We ran LAK on r²SCAN geometries on an O atom (bonded to 1 In, 1 Ga and 1 Zn; 2.38 Å from the defect) at an O vacancy with one H 2.5 Å away (charge -1; as H on metal; the missing O was bonded to 2 In, 1 Ga and 1 Zn; the metals nearest to the vacant site are In at 1.6 Å, Ga at 1.7 Å, Zn at 2.3 Å, In at 2.6 Å and In at 3.5 Å) in amorphous 2:3:1 indium-gallium-zinc oxide (remark: such values missed their lab check; a learned potential made the glass; metals trap two of the electrons, and in HSE06 such forms are almost never as stable as charge +1) and found that its quadrupole coupling C_Q of ¹⁷O is 4.78 MHz. When an O atom (bonded to 3 In at 2.08 to 2.13 Å) in amorphous InZnO_x (In/Zn = 1/3) (non-defective cell, melt-quench realization 5) is calculated with DFT-r2SCAN (remark: such values missed their lab check; a learned potential made the glass), the quadrupole coupling C_Q of ¹⁷O is 4.33 MHz and the field-gradient asymmetry η is 0.21. When an O atom (bonded to 1 In and 2 Ga; 2.90 Å from the defect) at an O vacancy (charge 0; the missing O was bonded to 1 In and 2 Ga; nearest metals Ga at 1.8 Å, In at 1.8 Å, Ga at 2.6 Å, Ga at 3.3 Å and Ga at 3.3 Å) in amorphous 1:4:1 indium-gallium-zinc oxide is calculated with DFT-r2SCAN (remark: such values missed their lab check; a learned potential made the glass), the quadrupole coupling C_Q of ¹⁷O is 5.23 MHz and the field-gradient asymmetry η is 0.52. When an O atom (bonded to 3 Ga at 1.88 to 1.90 Å) in amorphous Ga-Zn oxide (Ga:Zn = 5:1) (defect-free, quenched sample 8) is calculated with HSE06 on r²SCAN geometries (remark: such values missed their lab check; a learned potential made the glass), the quadrupole coupling C_Q of ¹⁷O is 6.83 MHz. We ran DFT-r2SCAN on an O atom (bonded to 3 Ga; 3.63 Å from the defect) at interstitial H (charge +1; as a hydroxyl; nearest metals Ga at 2.3 Å, Ga at 2.4 Å, Ga at 2.7 Å, Ga at 2.7 Å and Ga at 3.0 Å) in amorphous Ga2O3 (remark: such values missed their lab check; a learned potential made the glass) and found that its quadrupole coupling C_Q of ¹⁷O is 4.90 MHz and its field-gradient asymmetry η is 0.41. We ran HSE06 on r²SCAN geometries on an O atom (bonded to 1 In, 1 Ga and 3 Zn; 2.65 Å from the defect) at an O vacancy holding one H (charge -1; as H on metal; the missing O was bonded to 1 Ga and 3 Zn; nearest metals Zn at 1.6 Å, Zn at 1.8 Å, Ga at 1.9 Å, Zn at 2.0 Å and In at 3.4 Å) in a-InGaZnO4 (remark: such values missed their lab check; a learned potential made the glass; metals trap two of the electrons, and in HSE06 such forms are almost never as stable as charge +1) and found that its quadrupole coupling C_Q of ¹⁷O is -2.33 MHz. When an O atom (bonded to 1 In and 2 Ga at 1.80 to 2.16 Å) in amorphous In-Ga oxide (In:Ga = 1:5) (defect-free, quenched sample 5) is calculated with HSE06 on r²SCAN geometries (remark: such values missed their lab check; a learned potential made the glass), the quadrupole coupling C_Q of ¹⁷O is 5.24 MHz. We ran HSE06 on r²SCAN geometries on an O atom (bonded to 3 In and 1 Zn; 3.98 Å from the defect) at an O vacancy holding two H (charge 0; as two H on metals; the missing O was bonded to 4 Zn; nearest metals Zn at 1.9 Å, Zn at 1.9 Å, Zn at 1.9 Å, Zn at 2.2 Å and Ga at 3.5 Å) in amorphous 5:1:6 indium-gallium-zinc oxide (remark: such values missed their lab check; a learned potential made the glass) and found that its quadrupole coupling C_Q of ¹⁷O is 2.35 MHz. We ran HSE06 on r²SCAN geometries on an O atom (bonded to 3 Ga and 1 Zn at 1.85 to 2.18 Å) in amorphous GaZnO_x (Ga/Zn = 1/1) (non-defective cell, melt-quench realization 5) (remark: such values missed their lab check; a learned potential made the glass) and found that its quadrupole coupling C_Q of ¹⁷O is 3.28 MHz. When an O atom (bonded to 3 In; to 4 In without the defect; 3.02 Å from the defect) at an O vacancy (charge 0; the missing O was bonded to 4 In; nearest metals In at 1.9 Å, In at 2.1 Å, In at 2.3 Å, In at 2.8 Å and In at 3.9 Å) in a-In2O3 is calculated with HSE06 on r²SCAN geometries (remark: such values missed their lab check; a learned potential made the glass; the structure isn't a minimum in HSE06; it may ionize in a larger cell), the quadrupole coupling C_Q of ¹⁷O is 5.09 MHz. We ran HSE06 on r²SCAN geometries on an O atom (bonded to 3 In and 1 Zn; 3.44 Å from the defect) at an O vacancy holding two H (charge 0; as two H on metals; the missing O was bonded to 3 In; nearest metals In at 2.0 Å, In at 2.3 Å, In at 2.5 Å, Zn at 2.9 Å and In at 3.4 Å) in amorphous InZnO_x (In/Zn = 5/1) (remark: such values missed their lab check; a learned potential made the glass) and found that its quadrupole coupling C_Q of ¹⁷O is 2.67 MHz. When an O atom (bonded to 1 Ga and 3 Zn; 3.05 Å from the defect) at an O vacancy holding one H (charge -1; as H on metal; the missing O was bonded to 1 In and 2 Zn; nearest metals Zn at 1.2 Å, In at 1.8 Å, Zn at 2.0 Å, Zn at 3.2 Å and Zn at 3.3 Å) in amorphous 2:1:3 indium-gallium-zinc oxide is calculated with DFT-r2SCAN (remark: such values missed their lab check; a learned potential made the glass; it may ionize in a larger cell; metals trap two of the electrons, and in HSE06 such forms are almost never as stable as charge +1; the sign means little, as η is near 1), the quadrupole coupling C_Q of ¹⁷O is 2.51 MHz and the field-gradient asymmetry η is 0.98. We ran LAK on r²SCAN geometries on an O atom (bonded to 1 In and 3 Zn; 2.66 Å from the defect) at interstitial H (charge +1; as a hydroxyl; nearest metals Ga at 2.5 Å, In at 2.7 Å, Zn at 2.7 Å, Zn at 2.7 Å and Zn at 2.9 Å) in amorphous 1:1:2 indium-gallium-zinc oxide (remark: such values missed their lab check; a learned potential made the glass) and found that its quadrupole coupling C_Q of ¹⁷O is -2.70 MHz. When an O atom (bonded to 3 Ga; to 1 In and 3 Ga without the defect; 2.50 Å from the defect) at an O vacancy holding one H (charge -1; as H on metal; the missing O was bonded to 3 Ga; nearest metals Ga at 1.9 Å, Ga at 2.1 Å, Ga at 2.4 Å, Ga at 2.7 Å and Ga at 3.4 Å) in amorphous In-Ga oxide (In:Ga = 1:2) is calculated with DFT-r2SCAN (remark: such values missed their lab check; a learned potential made the glass; it may ionize in a larger cell; metals trap two of the electrons, and in HSE06 such forms are almost never as stable as charge +1), the quadrupole coupling C_Q of ¹⁷O is -3.95 MHz and the field-gradient asymmetry η is 0.89. When an O atom (bonded to 2 In and 2 Zn; 2.68 Å from the defect) at an O vacancy holding one H (charge -1; as H on metal; the missing O was bonded to 3 In and 1 Zn; nearest metals In at 2.1 Å, Zn at 2.3 Å, In at 2.4 Å, In at 2.4 Å and In at 3.1 Å) in amorphous 1:3:6 indium-gallium-zinc oxide is calculated with HSE06 on r²SCAN geometries (remark: such values missed their lab check; a learned potential made the glass; it may ionize in a larger cell; metals trap two of the electrons, and in HSE06 such forms are almost never as stable as charge +1), the quadrupole coupling C_Q of ¹⁷O is -2.04 MHz. When an O atom (bonded to 4 Zn; 3.22 Å from the defect) at interstitial H (charge -1; as H on metal; nearest metals Zn at 1.7 Å, Zn at 1.7 Å, Zn at 2.6 Å, Zn at 2.7 Å and Zn at 2.9 Å) in amorphous InZnO_x (In/Zn = 1/2) is calculated with HSE06 on r²SCAN geometries (remark: such values missed their lab check; a learned potential made the glass; usually not the lowest form at this charge; includes a lasting rearrangement of the glass), the quadrupole coupling C_Q of ¹⁷O is -1.90 MHz.